Computed values

GaN, complex formed by a nitrogen interstitial and a scandium-for-gallium substitution, charge 0, spin 1/2, about C1 symmetry, nucleus: Ga with 4 N at 1.84 to 1.93 Å, 1.84 Å from the atom with the most spin; HSE06 hybrid DFT; quadrupole coupling eQVzz/h of ⁶⁹Ga: 11.2 MHz; field-gradient asymmetry η: 0.65; net spin on the atom (in its Voronoi cell): 0.000 electrons; net s spin on the atom (in its PAW sphere): -0.004 electrons; net p spin on the atom (in its PAW sphere): -0.010 electrons; net d spin on the atom (in its PAW sphere): 0.008 electrons
monoclinic Ga₂O₃, complex formed by a silicon-for-gallium substitution and an iron-for-gallium substitution, charge +1, spin 5/2, on the Ga site with 4 O at a mean 1.84 Å and the Ga site with 6 O at a mean 2.00 Å, about Cs symmetry, nucleus: Ga with 4 O at 1.83 to 1.87 Å, 3.34 Å from the atom with the most spin, mean of 2 alike; DD-PBE0 on HSE06 geometries; quadrupole coupling eQVzz/h of ⁶⁹Ga: 15.1 MHz; net spin on the atom (in its Voronoi cell): 0.005 electrons